BaCaPbBi in Pmmm | rev-vdW-DF2 | lowest optical phonon at the zone centre (negative if imaginary) 41.74 cm⁻¹
1T-silicon ditelluride in P-3m1, #164 | BEEF-vdW | lowest optical phonon at the zone centre (negative if imaginary) 79.04 cm⁻¹
BaPbLu4O8 in Amm2, +3% biaxial strain in the (001) plane, other dimensions held | PBEsol | lowest optical phonon at the zone centre (negative if imaginary) 19.10 cm⁻¹ | mean electronic relative permittivity 4.927 | long-wavelength refractive index (mean over directions) 2.220
hexagonal NbTe (niobium monotelluride) in P6_3/mmc, #194 | HISS | lowest optical phonon at the zone centre (negative if imaginary) 120.5 cm⁻¹
monoclinic Ga2In2Te5Se in Cm, #8 | r²SCAN+D3(BJ) | lowest optical phonon at the zone centre (negative if imaginary) 24.80 cm⁻¹
white tin (elemental tin), -1% biaxial strain in the (110) plane | PBEsol | lowest optical phonon at the zone centre (negative if imaginary) 43.80 cm⁻¹ | electron-phonon coupling constant λ 0.722 | electrons' mean free path at 300 K 9.734 nm; vs experiment: unstrained Sn (I41/amd): electron–phonon coupling constant 0.6 (by McMillan's formula)
AgGeSb in P213 | PET-OMAD-S (machine-learned potential) | lowest optical phonon at the zone centre (negative if imaginary) 35.85 cm⁻¹
RaSrBr4 in R-3m, +3% biaxial strain in the (0001) plane, other dimensions held | r²SCAN | lowest optical phonon at the zone centre (negative if imaginary) 39.71 cm⁻¹ | mean electronic relative permittivity 2.956 | long-wavelength refractive index (mean over directions) 1.719 | birefringence (extraordinary less ordinary index) 0.001
rhombohedral BeMg4S4Te in R3m, #160 | PET-OMAD-S (machine-learned potential) | lowest optical phonon at the zone centre (negative if imaginary) 26.72 cm⁻¹
argutite (germanium oxide), +1.8% shear strain between [001] and [100] | AM05 | lowest optical phonon at the zone centre (negative if imaginary) 103.3 cm⁻¹
orthorhombic InAl4P3As2 in Imm2, #44, -1.2% biaxial strain in the (001) plane | PBEsol | lowest optical phonon at the zone centre (negative if imaginary) 62.68 cm⁻¹
In4LaY in F-43m | PBEsol | lowest optical phonon at the zone centre (negative if imaginary) 35.45 cm⁻¹